Computed values

Q: What does r2SCAN give for Pd_N in TaN (P6̄2m)?
A: The net Bader charge of palladium is -1.16 e, the Pd magnetic moment is 0 μ_B, the relaxation volume is 14.8 Å^3, the closest Pd-Ta contact is 2.26 Å and the closest Pd-N contact is 2.79 Å.

Q: What does PBEsol ΔSCF on r2SCAN geometries give for Ga on Ge's site next to Si on Ge's site in rutile GeO2 (P42/mnm) (charge -1, atom: Ga with 6 O at 1.95 Å, part of the defect) (remark: such values missed their lab check, which had only other elements)?
A: The ΔE_B(Ga 2p) relative to Ga_Ge (q = -1) is 0.07 eV.

Task: estimate the PBEsol result for NbAl₃ (I4/mmm) (tI8 D0₂₂, stretched along [001] under uniaxial stress) (remark: past the first instability in r2SCAN).
Answer: true stress in tension at 17.5% strain 29.3 GPa, true stress in tension at 20% strain 30.6 GPa, true stress in tension at 22.5% strain 31.3 GPa, true stress in tension at 25% strain 31.5 GPa, true stress in tension at 27.5% strain 31.3 GPa and true stress in tension at 30% strain 30.8 GPa

Q: What does r2SCAN+rVV10//rev-vdW-DF2 give for Ru(tmm)(CO)3 adsorbed on Al-terminated RuAl(100) precovered with 14.9 Al per nm² (1.61 nm² cell, tmm: trimethylenemethane) (remark: the same calculation in rev-vdW-DF2 missed its lab check on clean surfaces; the surface itself rearranges; an adsorbed state may be short-lived; the layer is metastable; it binds differently on the clean surface)?
A: The E_ads − E_ads(clean surface), positive if weaker is -1.19 eV.

Q: What does HSE06 give for Hf on Al's site next to a vacancy of Al in alpha-Al2O3 (R-3c) (charge -1, spin 1/2, about C1 symmetry, nucleus: Al with 6 O at 1.83 to 1.96 Å, 1.87 Å from the atom with the most spin)?
A: The ²⁷Al C_Q is -1.93 MHz, the electric field gradient asymmetry parameter is 0.24, the atomic spin population (Voronoi partitioning) is -0.007 electrons, the s contribution to the site's PAW-sphere spin magnetisation is -0.003 electrons, the p-projected spin magnetization within the atom's PAW sphere is -0.005 electrons and the d-projected spin magnetization within the atom's PAW sphere is -0.001 electrons.

Task: estimate the HSE06 on r2SCAN geometries result for an O atom (neighbours Zn at 1.98 Å (which has 4 O), Zn at 1.98 Å (4 O), Zn at 2.07 Å (4 O), In at 2.17 Å (5 O); 2.45 Å from the defect) at an O vacancy holding one H (charge +1; as H on metal; the missing O was bonded to 2 In and 2 Zn; nearest metals In at 1.8 Å, In at 2.1 Å, Zn at 2.4 Å, Zn at 2.7 Å and Zn at 2.9 Å) in amorphous phase of In-Ga-Zn-O with 5:1:6 cation stoichiometry (remark: such values missed their lab check; a learned potential made the glass; includes a lasting rearrangement of the glass).
Answer: nuclear quadrupole coupling constant C_Q of ¹⁷O 2.55 MHz and quadrupolar asymmetry parameter η_Q 0.50

Q: What does LDA give for polar orthorhombic (Pca21) HfO2 with Ba on 6.25% of the cation sites and compensating vacancies on 3.12% of the O sites ((111) film at 0% biaxial strain, one quasi-random Hf30Ba2O62 cell, single domain, axis 1 the long one and 3 along the polarization as counted from fluorite) (remark: not checked against measurements)?
A: The stiffness tensor element c44 is 91 GPa, the stiffness tensor element c55 is 87 GPa and the stiffness tensor element c66 is 114 GPa.

Task: estimate the LAK on r2SCAN geometries result for an O atom (bonded to 2 In and 2 Zn; to 1 In and 2 Zn without the defect; 3.47 Å from the defect) at an O vacancy (charge +2; the missing O was bonded to 2 In and 2 Zn; nearest metals In at 2.2 Å, Zn at 2.3 Å, Zn at 2.5 Å, In at 2.7 Å and Zn at 2.9 Å) in amorphous In-Zn-O with In:Zn = 1:1 (remark: such values missed their lab check; a learned potential made the glass; includes a lasting rearrangement of the glass).
Answer: nuclear quadrupole coupling constant C_Q of ¹⁷O -0.90 MHz